Task: estimate the GGA-PBEsol result for Au8Ag(110) (I4/mmm) (slab thickness = 18.3 Å).
Answer: E_vac − EF 5.17 eV

Task: estimate the r²SCAN result for Si2CGe(110) (Fmm2) (slab thickness = 9.7 Å).
Answer: average nearest-neighbor distance 1.894 Å, vertical distance between the film's topmost and bottommost nuclei 8.534 Å and shortest interatomic distance 1.770 Å

Task: estimate the SevenNet-l3i5 (machine-learned potential) result for Ti3Mo3Ge2Si (P-62m).
Answer: formation enthalpy -0.62 eV per atom

Task: estimate the GGA-PBEsol result for the (11-20) surface of CaAuAs (P-6m2) (10.8 Å film).
Answer: surface formation energy 0.90 J/m^2

Task: estimate the GGA-PBEsol result for MoRh3Al2 (P4/mmm).
Answer: bulk modulus B0 240 GPa

Task: estimate the DFT-LDA result for Sn substituting for Si in Ti2SiGe3 (C222) (1 in 6).
Answer: DOS within ~0.4 eV of EF 0.405 states/eV per atom

Q: What does r²SCAN give for the (010) surface of La4RuAu (C2/c) (12.7 Å film)?
A: The E_vac − EF is 2.97 eV.

Q: What does GGA-PBEsol give for Mn7CrCo (Fmm2)?
A: The mass density is 8.788 g cm⁻³, the average nearest-neighbor distance is 2.405 Å, the cell length a is 3.467 Å, the lattice parameter b is 10.34 Å, the length of lattice vector c is 10.45 Å and the average distance from Mn to its 12 nearest neighbors is 2.449 Å.

Q: What does PBEsol+DMFT give for Ti_Fe in CuAl2-type iron distannide (x_Ti = 12.5%) (remark: not the ground state)?
A: The max. long-lived d moment (PM state) is 1.623 Bohr magnetons and the max. d-shell μ_inst is 2.174 Bohr magnetons.

Task: estimate the DFT-LDA result for C_As (site 2 of 3) in InGa6As7 (R3) (1 out of 14) (remark: doubtful: it includes the strain energy of another functional's geometry).
Answer: ΔE_sub 2.66 eV

Q: What does r²SCAN give for neutral Vac_Ni (site 4 of 5) in Mn3FeNi12 (Cmmm) (32-site supercell)?
A: The DOS within ~0.4 eV of EF is 0.617 states/eV per atom, the spin polarization around the Fermi energy is -40.43 %, the net spin magnetisation per cell is 43.62 Bohr magnetons and the largest atomic spin magnetic moment is 3.712 Bohr magnetons.

Q: What does OFR2 give for a neutral Hf-on-Ni antisite in HfNi2As2 (P-3m1) (30-atom cell)?
A: The DOS within ~0.4 eV of EF is 0.497 states/eV per atom.

Task: estimate the GGA-PBEsol result for Mn substituting for Ta in TaAl2 (Pnma) (1 in 8).
Answer: DOS within ~0.4 eV of EF 0.408 states/eV per atom, spin polarization around the Fermi energy -4.78 %, net spin magnetisation per cell 2.536 Bohr magnetons and largest atomic spin magnetic moment 2.504 Bohr magnetons

Q: What does PET-OMat-S (machine-learned potential) give for neutral Vac_Cs (next to 2 As, 4 Ca, 4 Cs and 4 P) in Cs2Ca2PAs (P4mm) (48-atom supercell, elemental reference states)?
A: The E_f is 0.83 eV.

Q: What does SevenNet-0 (machine-learned potential) give for the (10-10) surface of K2UF6 (P-62m) (11.3 Å film)?
A: The surface formation energy is 0.29 J/m^2.

Task: estimate the SCAN result for Co substituting for Zn in ilmenite-type ZnTiO3 (R-3) (1 in 8).
Answer: net spin magnetisation per cell 3 Bohr magnetons and largest atomic spin magnetic moment 2.664 Bohr magnetons